Computed values

clean Ru(0001), reaction Ru(EtCp)2 → C14H17Ru* + H* (by C-H scission; Ru(EtCp)2 = bis(ethylcyclopentadienyl)ruthenium) at a full inhibitor layer of benzenethiol (bound by PhSH → C6H5S* + ½ H2; 1.9 per nm²), at a gas pressure of 10 Pa, in a 1.57 nm² simulation cell
functional: transition-state theory on rev-vdW-DF2//r²SCAN+rVV10
remark: not checked against measurements; assumes that the H is carried off; the inhibitors move aside, over an unknown barrier; with estimated vibrations
log10 of the net rate per site in s⁻¹, ignoring competing reactions (150 °C): -4.7
log10 of the net rate per site in s⁻¹, ignoring competing reactions (250 °C): -4.2
log10 of the net rate per site in s⁻¹, ignoring competing reactions (350 °C): -3.7

methylated a-SiO₂ slab modeling SiOCH, bearing 2.8 Si-CH₃ groups and 1.4 OH groups per nm², reaction O-H* + Ni(dmap)2 → O-Ni(dmap)* + Hdmap (Ni(dmap)2 = bis(1-dimethylamino-2-propoxo)nickel), at a gas pressure of 10 Pa, in a 1.45 nm² simulation cell
functional: transition-state theory on rev-vdW-DF2//r²SCAN+rVV10
remark: this method missed its lab check on sticking probabilities; a lower path may exist; a spin crossing wasn't calculated; its electronic state is in doubt; one patch of a glass that a learned potential made; the slab may have a lower form
log10 of the net rate per site in s⁻¹, ignoring competing reactions (150 °C): -0.6
log10 of the net rate per site in s⁻¹, ignoring competing reactions (250 °C): 0.6
log10 of the net rate per site in s⁻¹, ignoring competing reactions (350 °C): 1.3
log10 of the net rate per site in s⁻¹, ignoring competing reactions (450 °C): 1.4

Co native oxide surface model: wurtzite CoO(0001), 5.7 OH/nm², all bridging, reaction [C4H9O3P]* + Ru(tmm)(CO)3 → [C4H9O3P]Ru(tmm)(CO)2* + CO (Ru(tmm)(CO)3 = tricarbonyl(trimethylenemethane)ruthenium) at a full inhibitor layer of butylphosphonic acid (bound by BuPO3H2 → PC4H10O3* + H*; 2.8 per nm²), less one molecule per cell,, at a gas pressure of 10 Pa, in a 1.40 nm² simulation cell
functional: transition-state theory on rev-vdW-DF2//r²SCAN+rVV10
remark: not checked against measurements; an unconfirmed saddle; this method nearly closes the oxide's gap; with estimated vibrations
log10 of the net rate per site in s⁻¹, ignoring competing reactions (150 °C): -14.0
log10 of the net rate per site in s⁻¹, ignoring competing reactions (250 °C): -11.4
log10 of the net rate per site in s⁻¹, ignoring competing reactions (350 °C): -9.6

bare W(110), reaction [C4H9S]* + Hf(MeCp)2Me2 → Me* + [C4H9S]Hf(MeCp)2Me (Hf(MeCp)2Me2 = dimethylbis(methylcyclopentadienyl)hafnium) at a full inhibitor layer of butanethiol (bound by BuSH → C4H9S* + ½ H2; 6.1 per nm²), less one molecule per cell,, 1.48 nm² cell, gas at 10 Pa
functional: transition-state theory on rev-vdW-DF2//r²SCAN+rVV10
remark: not checked against measurements; from a constrained structure, not a true saddle; the final products' energy is unknown; the reference layer relaxed to a lower form; with estimated vibrations
log10 of the net rate per site in s⁻¹, ignoring competing reactions (150 °C): -64.3
log10 of the net rate per site in s⁻¹, ignoring competing reactions (250 °C): -52.6
log10 of the net rate per site in s⁻¹, ignoring competing reactions (350 °C): -44.7

a-Al₂O₃ with an OH site density of 7.2 sites/nm², reaction MoCl5 → MoCl4* + Cl* at a full inhibitor layer of FC6H4NH2 (bound by FC6H4NH2 + OH* → C6H5NF* + H2O; 3.6 per nm²), at a gas pressure of 10 Pa, in a 1.11 nm² simulation cell
functional: transition-state theory on HSE06-D3(BJ)//r²SCAN+rVV10
remark: not checked against measurements; an unconfirmed saddle; its electronic state is in doubt; one patch of a glass that a learned potential made; the adsorbed precursor is ionized, so this holds only at about one per cell; the product can fall back, so it assumes a further step that takes 1 s; the slab has a lower form; with estimated vibrations
log10 of the net rate per site in s⁻¹, ignoring competing reactions (250 °C): -11.3
log10 of the net rate per site in s⁻¹, ignoring competing reactions (400 °C): -11.8
log10 of the net rate per site in s⁻¹, ignoring competing reactions (550 °C): -12.1

clean Cu(111), reaction Rh(acac)3 → Rh(acac)2* + acac* (Rh(acac)3 = tris(acetylacetonato)rhodium), at a gas pressure of 10 Pa, in a 1.48 nm² simulation cell
functional: transition-state theory on rev-vdW-DF2//r²SCAN+rVV10
remark: this method missed its lab check on sticking probabilities; a lower, reacted state exists; with estimated vibrations
log10 of the net rate per site in s⁻¹, ignoring competing reactions (150 °C): -8.4
log10 of the net rate per site in s⁻¹, ignoring competing reactions (250 °C): -7.4
log10 of the net rate per site in s⁻¹, ignoring competing reactions (350 °C): -6.7
log10 of the net rate per site in s⁻¹, ignoring competing reactions (450 °C): -6.2

a-HfO₂ with an OH site density of 6.7 sites/nm², reaction [C4H9S]* + HfCpCl3 → Cl* + [C4H9S]Hf(C5H5)Cl2 (HfCpCl3 = trichloro(cyclopentadienyl)hafnium) at a full inhibitor layer of butanethiol (bound by BuSH + OH* → C4H9S* + H2O; 3.3 per nm²), less one molecule per cell,, at a gas pressure of 10 Pa, in a 1.19 nm² simulation cell
functional: transition-state theory on r²SCAN+rVV10
remark: not checked against measurements; an unconfirmed saddle; one patch of a glass that a learned potential made; with estimated vibrations
log10 of the net rate per site in s⁻¹, ignoring competing reactions (150 °C): -5.5
log10 of the net rate per site in s⁻¹, ignoring competing reactions (250 °C): -1.2
log10 of the net rate per site in s⁻¹, ignoring competing reactions (350 °C): -0.7

amorphous Si₃N₄ with 4.3×10¹⁴ cm⁻² NH₂ and 4.3×10¹⁴ cm⁻² NH, reaction [C8H18O3P]* + Ru(tmm)(CO)3 → [C8H18O3P]Ru(tmm)(CO)2* + CO (Ru(tmm)(CO)3 = tricarbonyl(trimethylenemethane)ruthenium) at a full inhibitor layer of octylphosphonic acid (bound by OctPO3H2 + NH2* → PC8H18O3* + NH3; 4.3 per nm²), less one molecule per cell,, at a gas pressure of 10 Pa, in a 1.16 nm² simulation cell
functional: transition-state theory on rev-vdW-DF2//r²SCAN+rVV10
remark: not checked against measurements; a lower path may exist; a structure isn't fully relaxed; energies may be too low, as the slab itself rearranged; from a constrained structure, not a true saddle; its edge-sharing tetrahedra may be unusually reactive; one patch of a glass that a learned potential made; the final products' energy is unknown; the reference layer relaxed to a lower form; the slab has a lower form; with estimated vibrations
log10 of the net rate per site in s⁻¹, ignoring competing reactions (150 °C): -56.8
log10 of the net rate per site in s⁻¹, ignoring competing reactions (250 °C): -46.0
log10 of the net rate per site in s⁻¹, ignoring competing reactions (350 °C): -38.6

(0001) facet of hexagonal La₂O₃ bearing 10.0 hydroxyl (OH) groups per square nanometer, reaction O-H* + Hf(NMe2)4 → O-Hf(NMe2)3* + HNMe2 (Hf(NMe2)4 = tetrakis(dimethylamido)hafnium), at a gas pressure of 10 Pa, in a 1.20 nm² simulation cell
functional: transition-state theory on HSE06-D3(BJ)//r²SCAN+rVV10
remark: r2SCAN+rVV10 missed its lab check on sticking probabilities; a lower path may exist; includes a rearrangement of the surface; other bonds change too; the slab has a lower form; the surface has many forms, and lower ones may exist
log10 of the net rate per site in s⁻¹, ignoring competing reactions (150 °C): 4.1
log10 of the net rate per site in s⁻¹, ignoring competing reactions (250 °C): 4.1
log10 of the net rate per site in s⁻¹, ignoring competing reactions (350 °C): 4.0
log10 of the net rate per site in s⁻¹, ignoring competing reactions (450 °C): 4.0

TiN(111) surface with a full O monolayer at bulk-continuation N sites, one in three O present as O-H, reaction O-H* + CoCp(CO)2 → O-Co(CO)2* + CpH (CoCp(CO)2 = dicarbonyl(cyclopentadienyl)cobalt), at a gas pressure of 10 Pa, in a 0.93 nm² simulation cell
functional: transition-state theory on optB88-vdW//r²SCAN+rVV10
remark: r2SCAN+rVV10 missed its lab check on sticking probabilities; a structure isn't fully relaxed; an approximate top, which may be no true saddle; its electronic state is in doubt; the path was followed in a higher electronic state
log10 of the net rate per site in s⁻¹, ignoring competing reactions (150 °C): -3.7
log10 of the net rate per site in s⁻¹, ignoring competing reactions (250 °C): -2.0
log10 of the net rate per site in s⁻¹, ignoring competing reactions (350 °C): -0.9
log10 of the net rate per site in s⁻¹, ignoring competing reactions (450 °C): -0.2

clean Mo(110), reaction Mo(CO)6 → Mo(CO)6* (between the inhibitors) at a full inhibitor layer of (dimethylamino)trimethylsilane (bound by SiMe3(NMe2) → SiC5H14N* + ½ H2; 2.0 per nm²), at a gas pressure of 10 Pa, in a 1.54 nm² simulation cell
functional: transition-state theory on r²SCAN+rVV10
remark: not checked against measurements; from a constrained structure, not a true saddle; its electronic state is in doubt; other bonds change too; the inhibitors move aside, over an unknown barrier; the top may be a constrained point on the way into the layer; with estimated vibrations
log10 of the net rate per site in s⁻¹, ignoring competing reactions (150 °C): -5.5
log10 of the net rate per site in s⁻¹, ignoring competing reactions (250 °C): -5.1
log10 of the net rate per site in s⁻¹, ignoring competing reactions (350 °C): -4.7

amorphous MoO3 with 4.1 OH per nm² (a model of molybdenum's native oxide), carrying the product of O-H* + MoO2(acac)2 → O-MoO2(acac)* + Hacac, reaction MoO2(acac)* + H2 → (MoO2(acac)·H2)* (with its H-H bond parted), at a gas pressure of 10 Pa, in a 1.46 nm² simulation cell
functional: transition-state theory on HSE06-D3(BJ)//r²SCAN+rVV10
remark: not checked against measurements; from a constrained structure, not a true saddle; one patch of a glass that a learned potential made; the precursor's own reaction is doubtful; with estimated vibrations
log10 of the net rate per site in s⁻¹, ignoring competing reactions (150 °C): -17.0
log10 of the net rate per site in s⁻¹, ignoring competing reactions (250 °C): -13.0
log10 of the net rate per site in s⁻¹, ignoring competing reactions (350 °C): -10.3
log10 of the net rate per site in s⁻¹, ignoring competing reactions (450 °C): -8.3

a-Ta₂O₅ with an OH site density of 4.7 sites/nm², reaction O-H* + MoCl5 → O-MoCl4* + HCl at a full inhibitor layer of trimethoxy(propyl)silane (bound by Si(nPr)(OMe)3 + H* → SiC5H13O2* + CH4O; 1.6 per nm²), less one molecule per cell,, at a gas pressure of 10 Pa, in a 1.27 nm² simulation cell
functional: transition-state theory on optB88-vdW//r²SCAN+rVV10
remark: not checked against measurements; one patch of a glass that a learned potential made; the slab has a lower form; with estimated vibrations
log10 of the net rate per site in s⁻¹, ignoring competing reactions (250 °C): 4.1
log10 of the net rate per site in s⁻¹, ignoring competing reactions (400 °C): 4.1
log10 of the net rate per site in s⁻¹, ignoring competing reactions (550 °C): 4.0

bare C54-TiSi2(001), reaction HfCp(OMe)3 → Hf(C5H5)(OMe)2* + OMe* (HfCp(OMe)3 = (cyclopentadienyl)trimethoxohafnium), 1.57 nm² cell, gas at 10 Pa
functional: transition-state theory on optB88-vdW//r²SCAN+rVV10
remark: r2SCAN+rVV10 missed its lab check on sticking probabilities; other bonds change too; the product can fall back, so it assumes a further step that takes 1 s; the slab has a lower form
log10 of the net rate per site in s⁻¹, ignoring competing reactions (150 °C): 0.3
log10 of the net rate per site in s⁻¹, ignoring competing reactions (250 °C): 0.4
log10 of the net rate per site in s⁻¹, ignoring competing reactions (350 °C): 0.4
log10 of the net rate per site in s⁻¹, ignoring competing reactions (450 °C): 0.5

W-terminated WC(0001), bare, reaction Ru(tmm)(CO)3 → C7H5O3Ru* + H* (by C-H scission; Ru(tmm)(CO)3 = tricarbonyl(trimethylenemethane)ruthenium) at a full inhibitor layer of aniline (bound by aniline → C6H6N* + ½ H2; 3.4 per nm²), less one molecule per cell,, at a gas pressure of 10 Pa, in a 0.88 nm² simulation cell
functional: transition-state theory on optB88-vdW//r²SCAN+rVV10
remark: not checked against measurements; the layer has a lower form; with estimated vibrations
log10 of the net rate per site in s⁻¹, ignoring competing reactions (150 °C): 4.2
log10 of the net rate per site in s⁻¹, ignoring competing reactions (250 °C): 4.2
log10 of the net rate per site in s⁻¹, ignoring competing reactions (350 °C): 4.1

amorphous WO3 with 4.1 OH per nm² (a model of tungsten's native oxide), carrying the product of O-H* + Mo(NtBu)2(NMe2)2 → O-Mo(NtBu)2(NMe2)* + HNMe2, reaction Mo(NtBu)2(NMe2)* + H2 → MoH(NtBu)(NHtBu)(NMe2)*, at a gas pressure of 10 Pa, in a 1.46 nm² simulation cell
functional: transition-state theory on rev-vdW-DF2//r²SCAN+rVV10
remark: not checked against measurements; one patch of a glass that a learned potential made; the precursor's own reaction is doubtful; the product can fall back, so it assumes a further step that takes 1 s; with estimated vibrations
log10 of the net rate per site in s⁻¹, ignoring competing reactions (150 °C): -15.6
log10 of the net rate per site in s⁻¹, ignoring competing reactions (250 °C): -12.2
log10 of the net rate per site in s⁻¹, ignoring competing reactions (350 °C): -11.4
log10 of the net rate per site in s⁻¹, ignoring competing reactions (450 °C): -11.5